F2 H2 Sn1 (P2<sub>1</sub>), atomically thin sheet, 2L
functional: rVV10
IP: 6.1 eV

Li2 O3 Zr1(100) surface (Cmmm), d<sub>slab</sub> = 8.4 Å
functional: r2SCAN meta-GGA
IP: 5.9 eV